| Formula | Space group | System | Method | Remark | Result | experiment |
|---|---|---|---|---|---|---|
| K2MoTeF5 | P-1 | - | r2SCAN+U | - | total magnetic moment per atom 0.00 μB per atom | - |
| orthorhombic TaY3O7 | C222_1, no. 20 | - | r2SCANh | - | formation energy from the elements -3.74 eV atom⁻¹ | - |
| CsNa2Cu2Cl7 | P2/c | - | r2SCAN+rVV10 | - | atomic volume 24.0 Å³ per atom | - |
| trigonal Ru2BaO6 | P-31m, no. 162 | - | HSE06 | - | theoretical smallest valence-to-conduction band separation at the same k-point 2.30 eV; mass density 5.42 g/cc | - |
| monoclinic FeCuAgF6 | C2, no. 5 | - | r²SCAN | - | theoretical energy band gap 1.04 eV | - |
| trigonal TiZrBa2S6 | P3m1, no. 156 | - | HSE06 | - | theoretical energy band gap 0.44 eV | - |
| monoclinic CoCrO5P | C2/c, no. 15 | - | r2SCAN+U | - | formation energy ΔEcp relative to the most competing phases 11 meV atom⁻¹ | - |
| orthorhombic Ni5SrGeSi2 | Cmcm, no. 63 | - | r²SCAN | - | total magnetic moment per atom 0.00 μB per atom | - |
| tetragonal AlLiO2 | I-42d, no. 122 | - | r2SCANh | - | theoretical smallest valence-to-conduction band separation at the same k-point 7.06 eV; mass density 2.74 g/cc; formation energy ΔEcp relative to the most competing phases 35 meV atom⁻¹ | AlLiO2 (phase not stated): density 2.554 g/cm³ |
| jimboite (Mn3B2O6) | - | - | a study of an altermagnet's splitting in HSE06 (with r2SCAN+U's k-mesh correction) | from a coarse k-mesh | average altermagnetic splitting ⟨ΔE⟩ from HSE06 0.038 eV | - |
| trigonal Al2Be3Si5C8 | P3m1, no. 156 | - | LDA | - | theoretical energy band gap 0.29 eV | - |
| triclinic Si3H3N2Cl7 | P1, no. 1 | - | r2SCAN+D4 | - | mass density 1.82 g/cc; formation energy ΔEcp relative to the most competing phases 57 meV atom⁻¹ | - |
| rhombohedral WCa2SrO6 | R3, no. 146 | compare: mixture | RPBE | - | volume calculated with the RPBE functional 14.43 Å³ per atom; RPBE enthalpy of formation ΔHf at 0 K -2.616 eV atom⁻¹ | - |
| LaPdCu | Pnma | - | r²SCAN | - | mass density 8.17 g/cc; formation energy ΔEcp relative to the most competing phases 22 meV atom⁻¹; cohesive energy (E_coh) 4.54 eV atom⁻¹; DOS at EF 0.57 per eV per atom | - |
| Li2CuP | P63/mmc | - | HSEsol | - | formation energy from the elements -0.65 eV atom⁻¹ | - |
| orthorhombic ZnZr3N | Cmcm, no. 63 | - | r²SCAN | - | modulus of rigidity 84 GPa; E 210 GPa | - |